Formula; Case; Method; Remark; Result
nitrogen interstitial near the heterointerface of an amorphous HfO2 film on amorphous InGaZn4O7; 0.6 Å into the amorphous HfO2 from interface 2, bonded to 3 O at charge +5, bonded to 1 Hf + 1 In + 1 O + 1 Zn at charge -1; HSE; "one site in one model; a metastable level; includes a wider rearrangement of the stack; the defect moves or rebonds away from this site; not converged with the cell's size; this method missed its lab check"; "0/-1 CTL referenced to the VBM of amorphous InGaZn4O7 2.44 eV; thermodynamic transition level (0/-1), energy below the conduction band minimum of amorphous InGaZn4O7 0.03 eV; 0/-1 CTL referenced to the VBM of amorphous HfO2 2.44 eV; thermodynamic transition level (0/-1), energy below the conduction band minimum of amorphous HfO2 3.11 eV"
an O vacancy with added N near the interface of amorphous Al2O3 on amorphous InGaZn4O7; 0.2 Å into the amorphous Al2O3 from interface 1; HSE; "one site in one model; the defect moves or rebonds away from this site; includes a wider rearrangement of the stack; this method missed its lab check"; +4/+2 CTL referenced to the VBM of amorphous InGaZn4O7 1.10 eV